{"compound": "the reaction BH3* + F* → BH2* + HF* on Ir(211) precovered with 12.8 F per nm²", "system": "1.09 nm² cell", "method": "harmonic transition-state theory on r²SCAN+rVV10//rev-vdW-DF2", "remark": "the same calculation in rev-vdW-DF2 missed its lab check on clean surfaces' barriers; a bond is so stretched that an adsorbate may be little more than its pieces; the layer rearranges into a higher form than its reference, and a lower one may exist; an adsorbed state may be short-lived", "log10 of the backward rate constant in s⁻¹ (300 °C, per site at unit coverages)": -2.2}
{"compound": "cleavage of adsorbed SiH2Cl2 to adsorbed SiH2Cl plus adsorbed Cl on Ru/Si-terminated CsCl-type RuSi(110) precovered to 16.5 Ru per nm²", "system": "0.97 nm² cell", "method": "harmonic transition-state theory on rev-vdW-DF2", "remark": "this method missed its lab check on clean surfaces' barriers; the surface itself rearranges; the program warned about an electronic state; an adsorbed state may be short-lived; a lower path, on which other bonds change too, may exist; the path may rise further; only an estimate, as no saddle converged", "log10 of the backward rate constant in s⁻¹ (300 °C, per site at unit coverages)": -10.5}